Simulation summary

formula; space group; case; functional; remark; result
SrLaVO4; Cmcm; -; PBEsol+DMFT; -; "largest screened d-shell local moment in the paramagnetic phase 1.833 μ_B; maximum equal-time d-shell moment 2.117 μ_B"
L12 MnPt3; Pm-3m; bismuth incorporated on the manganese sublattice, 1 in 8; PBEsol+DMFT; -; "largest screened d-shell local moment in the paramagnetic phase 3.947 μ_B; maximum equal-time d-shell moment 4.051 μ_B"
TaNiGe (001) surface; Pnma; 3.6 Å film; PBEsol+DMFT; -; "largest screened d-shell local moment in the paramagnetic phase 0.068 μ_B; maximum equal-time d-shell moment 1.013 μ_B; effective mass enhancement 1.125"
LaScPd2Ga2; P-3m1; (10-10) surface, 3.8 Å film; PBEsol+DMFT; -; "largest screened d-shell local moment in the paramagnetic phase 0.010 μ_B; maximum equal-time d-shell moment 0.716 μ_B; effective mass enhancement 1.005"
YVO4; I4_1/amd; palladium incorporated on the yttrium sublattice, 1 in 8; PBEsol+DMFT; -; "largest screened d-shell local moment in the paramagnetic phase 0.785 μ_B; maximum equal-time d-shell moment 1.208 μ_B"
Co3Si; Fm-3m; neutral silicon vacancy defect, 32-atom cell; PBEsol+DMFT; -; "largest screened d-shell local moment in the paramagnetic phase 1.519 μ_B; maximum equal-time d-shell moment 1.818 μ_B"
Ti2CoGa3; P6_3/mmc; -; PBEsol+DMFT; -; "largest screened d-shell local moment in the paramagnetic phase 0.389 μ_B; maximum equal-time d-shell moment 1.664 μ_B; effective mass enhancement 1.432"
CaMnAsH (100) surface; P4/nmm; 5.7 Å film; PBEsol+DMFT; -; "largest screened d-shell local moment in the paramagnetic phase 3.261 μ_B; maximum equal-time d-shell moment 3.453 μ_B"
SrIrCoO6; P312; neutral oxygen vacancy defect, 27-atom cell; PBEsol+DMFT; -; "largest screened d-shell local moment in the paramagnetic phase 0.085 μ_B; maximum equal-time d-shell moment 1.371 μ_B"
Mg2NiO3; P-3m1; neutral oxygen vacancy defect (next to 3 Mg and 3 Ni), 54-atom cell; PBEsol+DMFT; -; "largest screened d-shell local moment in the paramagnetic phase 1.891 μ_B; maximum equal-time d-shell moment 1.918 μ_B"
Ba2ZrTiO6; Fm-3m; V substituting for Ti, 1 in 4; PBEsol+DMFT; -; "largest screened d-shell local moment in the paramagnetic phase 0.969 μ_B; maximum equal-time d-shell moment 1.530 μ_B"
CaPbTi2O6; Amm2; neutral Ti-on-Ca antisite, 40-atom cell; PBEsol+DMFT; -; "largest screened d-shell local moment in the paramagnetic phase 0.991 μ_B; maximum equal-time d-shell moment 1.372 μ_B"
Ruddlesden–Popper Ba3Sn2O7; -; niobium incorporated on the tin sublattice, 1 in 4; PBEsol+DMFT; -; "largest screened d-shell local moment in the paramagnetic phase 0.891 μ_B; maximum equal-time d-shell moment 1.489 μ_B"
antiperovskite Cr3NAs (100) surface; -; 5.3 Å film; PBEsol+DMFT; -; "largest screened d-shell local moment in the paramagnetic phase 3.421 μ_B; maximum equal-time d-shell moment 3.684 μ_B"
cubic V4GaSe8; -; iron incorporated on the vanadium sublattice, 6.25% Fe; PBEsol+DMFT; -; "largest screened d-shell local moment in the paramagnetic phase 0.934 μ_B; maximum equal-time d-shell moment 2.026 μ_B"
CrWN2; Cm; copper incorporated on the chromium sublattice, 1 in 8; PBEsol+DMFT; -; "largest screened d-shell local moment in the paramagnetic phase 2.644 μ_B; maximum equal-time d-shell moment 2.978 μ_B"
Ge2MnTe4; R-3m; -; PBEsol+DMFT; -; "largest screened d-shell local moment in the paramagnetic phase 3.592 μ_B; maximum equal-time d-shell moment 3.744 μ_B"
CrCdO6I; P312; neutral chromium self-interstitial, 27-atom cell; PBEsol+DMFT; not the ground state; "largest screened d-shell local moment in the paramagnetic phase 2.871 μ_B; maximum equal-time d-shell moment 3.046 μ_B"
MnFe5Ge3; P-31m; Co substituting for Mn (8-fold site), 1 in 4; PBEsol+DMFT; -; "largest screened d-shell local moment in the paramagnetic phase 2.916 μ_B; maximum equal-time d-shell moment 3.206 μ_B"
NbWMo2 (010) surface; Immm; 9.0 Å film; PBEsol+DMFT; -; "largest screened d-shell local moment in the paramagnetic phase 0.112 μ_B; maximum equal-time d-shell moment 1.797 μ_B; effective mass enhancement 1.089"
RhCo5Ni2 (100) surface; Pmmn; 4.0 Å film; PBEsol+DMFT; -; "largest screened d-shell local moment in the paramagnetic phase 1.212 μ_B; maximum equal-time d-shell moment 1.756 μ_B; effective mass enhancement 2.763"
Mn; I-43m; substitutional vanadium atom (site 1 of 4), 1 in 29; PBEsol+DMFT; -; "largest screened d-shell local moment in the paramagnetic phase 1.188 μ_B; maximum equal-time d-shell moment 2.370 μ_B"
FeInGaO4; Imma; -; PBEsol+DMFT; -; "largest screened d-shell local moment in the paramagnetic phase 3.854 μ_B; maximum equal-time d-shell moment 3.875 μ_B"
NbAu4 (0001) surface; R-3m; 11.9 Å film; PBEsol+DMFT; -; "largest screened d-shell local moment in the paramagnetic phase 0.131 μ_B; maximum equal-time d-shell moment 1.754 μ_B; effective mass enhancement 1.081"
Mg4NiO5; C2/m; gallium incorporated on the nickel sublattice, 1 in 5; PBEsol+DMFT; -; "largest screened d-shell local moment in the paramagnetic phase 1.906 μ_B; maximum equal-time d-shell moment 1.931 μ_B"
TaIrNiZn; I-4m2; platinum incorporated on the iridium sublattice, 1 in 8; PBEsol+DMFT; -; "largest screened d-shell local moment in the paramagnetic phase 0.111 μ_B; maximum equal-time d-shell moment 1.021 μ_B"
L12 CrPt3; Pm-3m; Ru substituting for Pt, 1 in 24; PBEsol+DMFT; -; "largest screened d-shell local moment in the paramagnetic phase 3.377 μ_B; maximum equal-time d-shell moment 3.656 μ_B"
Ni7Ag2; P-31m; -; PBEsol+DMFT; -; "largest screened d-shell local moment in the paramagnetic phase 0.409 μ_B; maximum equal-time d-shell moment 1.031 μ_B"
VN; I4_1md; -; PBEsol+DMFT; -; "largest screened d-shell local moment in the paramagnetic phase 0.000 μ_B; maximum equal-time d-shell moment 1.668 μ_B"
TiO2-II; Pbcn; Cu substituting for Ti, 25% Cu; PBEsol+DMFT; -; "largest screened d-shell local moment in the paramagnetic phase 0.350 μ_B; maximum equal-time d-shell moment 0.986 μ_B"
CoNiCu3Al5; P4mm; neutral antisite aluminum on the cobalt sublattice, 40-atom cell; PBEsol+DMFT; -; "largest screened d-shell local moment in the paramagnetic phase 0.217 μ_B; maximum equal-time d-shell moment 1.317 μ_B"
Cr3Ta2NbC6; P3m1; -; PBEsol+DMFT; -; "largest screened d-shell local moment in the paramagnetic phase 1.148 μ_B; maximum equal-time d-shell moment 2.160 μ_B"